Calculated properties

When Na₅AuAs₂ (P6₃/mmc, hexagonal) is calculated with r2SCAN+rVV10, the net magnetic moment μ is 0.00 Bohr magnetons per atom.